compound, system, method, remark, result
gas-phase reaction Ga(NH2) → Ga + NH2, -, a collision-limit estimate on ωB97M-V//PBE0-D3(BJ), not checked against measurements, log10 of an upper bound on the high-pressure rate constant in s⁻¹ (200 °C) -23.7; log10 of an upper bound on the high-pressure rate constant in s⁻¹ (300 °C) -16.8; log10 of an upper bound on the high-pressure rate constant in s⁻¹ (400 °C) -12.0
gas-phase reaction TeMe(SH) → TeMe + SH, -, a collision-limit estimate on ωB97M(2)//PBE0-D3(BJ), not checked against measurements; spin-orbit coupling is treated only roughly, log10 of an upper bound on the high-pressure rate constant in s⁻¹ (200 °C) -7.7; log10 of an upper bound on the high-pressure rate constant in s⁻¹ (300 °C) -3.4; log10 of an upper bound on the high-pressure rate constant in s⁻¹ (400 °C) -0.5
gas-phase reaction MoCl(OiPr)4 → Mo(OiPr)4 + Cl, -, a collision-limit estimate on ωB97M-V//PBE0-D3(BJ), not checked against measurements; a ground state's spin is unsure, log10 of an upper bound on the high-pressure rate constant in s⁻¹ (200 °C) -18.2; log10 of an upper bound on the high-pressure rate constant in s⁻¹ (300 °C) -12.0; log10 of an upper bound on the high-pressure rate constant in s⁻¹ (400 °C) -7.7
gas-phase reaction W(CO)5(PMe3) → W(CO)4(PMe3) + CO, -, a collision-limit estimate on ωB97M-V//PBE0-D3(BJ), not checked against measurements, log10 of an upper bound on the high-pressure rate constant in s⁻¹ (200 °C) -2.8; log10 of an upper bound on the high-pressure rate constant in s⁻¹ (300 °C) 0.8; log10 of an upper bound on the high-pressure rate constant in s⁻¹ (400 °C) 3.4
gas-phase reaction HfCl3(OEt) → HfCl3 + OEt, -, a collision-limit estimate on ωB97M-V//PBE0-D3(BJ), not checked against measurements, log10 of an upper bound on the high-pressure rate constant in s⁻¹ (200 °C) -37.0; log10 of an upper bound on the high-pressure rate constant in s⁻¹ (300 °C) -27.2; log10 of an upper bound on the high-pressure rate constant in s⁻¹ (400 °C) -20.3
gas-phase reaction [ZrI4]2 → 2 ZrI4, -, a collision-limit estimate on r²SCAN-D4//PBE0-D3(BJ), not checked against measurements; at the collision or kT/h limit, log10 of an upper bound on the high-pressure rate constant in s⁻¹ (200 °C) 13.0
the gas-phase reaction Zr(MeCp)H3 → Zr(MeCp)H2 + H, -, a collision-limit estimate on PBE0-D3(BJ), not checked against measurements, log10 of an upper bound on the high-pressure rate constant in s⁻¹ (200 °C) -15.4; log10 of an upper bound on the high-pressure rate constant in s⁻¹ (300 °C) -9.7; log10 of an upper bound on the high-pressure rate constant in s⁻¹ (400 °C) -5.7
the gas-phase reaction Rh(C5Me5)(cod) → Rh(cod) + C5Me5, "cod: 1,5-cyclooctadiene", a collision-limit estimate on PBE0-D3(BJ), not checked against measurements, log10 of an upper bound on the high-pressure rate constant in s⁻¹ (200 °C) -19.4; log10 of an upper bound on the high-pressure rate constant in s⁻¹ (300 °C) -12.2; log10 of an upper bound on the high-pressure rate constant in s⁻¹ (400 °C) -7.2